First-principles data

compound & case & method & remark & shortest N–Y bond length, q = -3 [Å] \\
\hline
cubic Y$_2$O$_3$ & N at an interstitial site & DD-RSH-CAM & the guest may have taken a host atom's site & 2.14 \\